First-principles data

Formula	Space group	System	Theory	Result
In<sub>2</sub>Ga<sub>5</sub>Sb<sub>7</sub>	I-4m2, No. 119	-	GGA-PBEsol	frequency of the lowest Γ-point optical mode (negative values denote imaginary frequencies) 30.87 cm^-1; lattice thermal conductivity at room temperature, averaged over x, y and z 10.46 W/(m·K); lattice thermal conductivity κ<sub>⊥</sub> (normal to c) at room temperature 12.09 W/(m·K); isotropic average of the lattice thermal conductivity tensor at room temperature in the absence of isotopic disorder 10.56 W/(m·K)
Lu4PAsBi2	P2/m	-	r²SCAN	frequency of the lowest Γ-point optical mode (negative values denote imaginary frequencies) 57.64 cm^-1
BaLa<sub>2</sub>Hg<sub>3</sub>	P4/mmm, No. 123	on the lattice of CaLa2Hg3	HSEsol	frequency of the lowest Γ-point optical mode (negative values denote imaginary frequencies) 47.00 cm^-1
SnGe<sub>4</sub>C	P3m1, No. 156	-	r²SCAN	frequency of the lowest Γ-point optical mode (negative values denote imaginary frequencies) 49.43 cm^-1